Calculations on tetragonal Bi<sub>2</sub>ZrO<sub>4</sub>Cl<sub>2</sub> in P4/mmm with r²SCAN+rVV10 yield an E<sub>f</sub> of -2.19 eV atom⁻¹. Calculations on tetragonal CsBa<sub>2</sub>Nb<sub>3</sub>O<sub>10</sub> in P4/mmm with hybrid DFT (HSE06) yield a calculated minimum direct band gap of 3.19 eV. With hybrid DFT (HSE06), we obtain for antifluorite sodium telluride a calculated electronic band gap of 2.93 eV. Calculations on LiNi2Sn3 in P-6m2 with DFT (PBEsol) yield a calculated electronic band gap of 0.00 eV. Calculations on YGaTe2 in R-3m with r²SCAN+rVV10 yield a magnetization M of 0.00 μ_B/atom. Calculations on trigonal Sc<sub>2</sub>Mg<sub>6</sub>SnC in P3m1 with DFT (r2SCAN) yield an E<sub>f</sub> of -0.23 eV atom⁻¹. With DFT (r2SCAN), we obtain for β-iron tetraphosphide (remark: without LO-TO splitting) a highest phonon wavenumber at q = 0 (without LO–TO splitting) of 534 1/cm. With r²SCAN+rVV10, we obtain for rhombohedral RbPS<sub>3</sub> in R3m a crystal density of 2.47 g cm⁻³, a decomposition energy (negative if stable) of 76 meV per atom and a crystal binding energy relative to isolated atoms of 3.47 eV atom⁻¹. With DFT (r2SCAN), we obtain for trigonal cadmium phosphorus triselenide (Cd<sub>2</sub>P<sub>2</sub>Se<sub>6</sub>) in P-31m a conduction-band density of states effective mass of 0.23 m0, a lightest principal electron mass of 0.16 m0, an effective electron mass m<sub>n</sub>* in the direction of largest mass of 0.49 m0, a splitting between the lowest and next conduction bands at the conduction band minimum of 1.07 eV, a hole DOS mass of 1.13 m0 and a m<sub>h</sub>* along the lightest direction of 0.52 m0. Calculations on tetragonal Ba<sub>2</sub>RhH<sub>4</sub> in I4/mmm with DFT-LDA yield a volume per atom of 16.6 Å3/atom. With r²SCAN, of the electrons alone, we obtain for monoclinic calcium thiocyanate (Ca(SCN)<sub>2</sub>) in C2/c a refractive index anisotropy (Δn) of 0.344 and a refractive index of 1.897. With DFT (PBEsol), we obtain for tetragonal TlScOF<sub>2</sub> in P4/mmm a crystal density of 6.97 g cm⁻³.